First-principles data

Ta$_{4}$CuAgAl$_{6}$ (space group C2/m); GGA-PBEsol; average DOS within approximately ±0.4 eV of the Fermi level 0.425 states/eV per atom; G$_{VRH}$ 79.76 GPa; Young's modulus (Voigt–Reuss–Hill average) 204.0 GPa; Voigt-Reuss-Hill Poisson ratio ν$_{VRH}$ 0.279; longitudinal wave speed c$_{L}$ in a polycrystal 5.282 km/s; polycrystalline shear wave velocity 2.925 km/s
Hf$_{2}$MnRh (space group P4/mmm); r2SCAN+rVV10 (remark: doubtful: it includes the strain energy of another functional's geometry); ΔH$_{f}$ -0.57 eV atom⁻¹
Y$_{2}$VPO$_{8}$ (space group I$\bar{4}$m2); GGA-PBEsol; C$_{33}$ 345.6 GPa; C$_{44}$ 53.68 GPa; Voigt-Reuss-Hill Poisson ratio ν$_{VRH}$ 0.327; longitudinal wave speed c$_{L}$ in a polycrystal 7.049 km/s; polycrystalline shear wave velocity 3.575 km/s; Debye temperature from elastic constants 513.4 K
MgO (space group P4$_{2}$/mnm); SCAN+rVV10; computed band gap 4.11 eV [experiment: MgO (cubic, Fm-3m): band gap = 7.5 eV]